Simulation summary

Task: estimate the DFT (r2SCAN) result for Na in an interstitial position in carbon [Fd-3m] (in the lowest-energy configuration along its migration path) (remark: this method missed its lab check).
Answer: isotropic principal value of the elastic dipole (positive if it expands the crystal) (charge +1, Fermi level at the valence band top) 39.7 eV

Q: What does DFT (PBEsol) give for interstitial La in diamond cubic Si [Fd-3m] (in the lowest form on its migration path) (remark: the same calculation in r2SCAN missed its lab check)?
A: The isotropic principal value of the elastic dipole (positive if it expands the crystal) (charge +3, Fermi level at the valence band top) is 21.6 eV.

Q: What does DFT (PBEsol) give for Ti in an interstitial position in zinc-blende silicon carbide (in the lowest-energy configuration along its migration path) (remark: not checked against measurements)?
A: The isotropic principal value of the elastic dipole (positive if it expands the crystal) (charge +4, Fermi level at the valence band top) is 23.3 eV.

Task: estimate the DFT (r2SCAN) result for Al-site Ge in B2 nickel monoaluminide (remark: not checked against measurements).
Answer: isotropic principal value of the elastic dipole (positive if it expands the crystal) 0.6 eV

Task: estimate the DFT (PBEsol) result for Mg on Ru's site in B2 RuAl [Pm-3m] (remark: not checked against measurements).
Answer: isotropic principal value of the elastic dipole (positive if it expands the crystal) 7.9 eV

Q: What does DFT (PBEsol) give for Pd on Ag's site in Ag [Fm-3m] (remark: this method missed its lab check)?
A: The isotropic principal value of the elastic dipole (positive if it expands the crystal) is -2.0 eV.

Task: estimate the DD-r2SCAN result for the As vacancy in zinc-blende gallium(III) arsenide [F-43m] (most stable configuration of each charge state).
Answer: isotropic principal value of the elastic dipole (positive if it expands the crystal) (charge +3, Fermi level at the valence band top) 11.6 eV

Task: estimate the DFT (r2SCAN) result for In on a lattice site in bcc tungsten (remark: the same calculation in PBEsol missed its lab check).
Answer: isotropic principal value of the elastic dipole (positive if it expands the crystal) 7.0 eV

Q: What does RPBE give for Al on a lattice site in bcc iron [Im-3m] (remark: this method missed its lab check)?
A: The isotropic principal value of the elastic dipole (positive if it expands the crystal) is 4.4 eV.

Task: estimate the RPBE result for Ti-site Zr in rock-salt titanium mononitride [Fm-3m] (remark: not checked against measurements).
Answer: isotropic principal value of the elastic dipole (positive if it expands the crystal) 9.6 eV

Task: estimate the DFT (r2SCAN) result for Ni-site Cu in nickel disilicide [Fm-3m] (remark: not checked against measurements).
Answer: isotropic principal value of the elastic dipole (positive if it expands the crystal) 5.3 eV

Q: What does RPBE give for Sc on a lattice site in fcc nickel (remark: this method missed its lab check)?
A: The isotropic principal value of the elastic dipole (positive if it expands the crystal) is 8.8 eV.

Q: What does RPBE give for Ga on a lattice site in bcc molybdenum (remark: the same calculation in PBEsol missed its lab check)?
A: The isotropic principal value of the elastic dipole (positive if it expands the crystal) is -1.5 eV.

Task: estimate the RPBE result for W on a lattice site in aluminum [Fm-3m] (remark: the same calculation in PBEsol missed its lab check).
Answer: isotropic principal value of the elastic dipole (positive if it expands the crystal) -2.5 eV

Task: estimate the hybrid DFT (HSE06) result for Mg-site Ag in B1 magnesia (most stable configuration of each charge state) (remark: not checked against measurements).
Answer: isotropic principal value of the elastic dipole (positive if it expands the crystal) (charge -1, Fermi level at the valence band top) 12.5 eV

Q: What does DFT (r2SCAN) give for He in an interstitial position in rock-salt zirconium mononitride [Fm-3m] (in the lowest-energy configuration along its migration path) (remark: not checked against measurements)?
A: The isotropic principal value of the elastic dipole (positive if it expands the crystal) is 8.4 eV.

Q: What does RPBE give for Cd on Cu's site in Cu [Fm-3m] (remark: the same calculation in PBEsol missed its lab check)?
A: The isotropic principal value of the elastic dipole (positive if it expands the crystal) is 7.2 eV.

Q: What does hybrid DFT (HSE06) give for Si-site Ir in zinc-blende Si0.5Ge0.5 [F-43m] (ordered alloy, ground-state structure in each charge state) (remark: not checked against measurements)?
A: The isotropic principal value of the elastic dipole (positive if it expands the crystal) (charge +1, Fermi level at the valence band top) is -0.2 eV.